Simulation summary

Calculations on tantalum diffusion along the Σ5 (310)[001] symmetric tilt grain boundary in fcc rhodium with GGA-PBEsol (remark: the same calculation in r2SCAN missed its lab check) yield a segregation energy relative to the most stable site in bulk Rh (negative = favourable) of -0.22 eV.

With GGA-PBEsol, we obtain for Cu interface diffusion at the Rh(111) ∥ β-Si3N4(0001) CSL interface (matched at 25:3 surface cells, rotated by 30°, Si3N4 strained by 2% and 2%) (remark: the same calculation in r2SCAN missed its lab check; an idealized interface) a segregation energy relative to the most stable site in bulk Rh (negative = favourable) of -0.58 eV.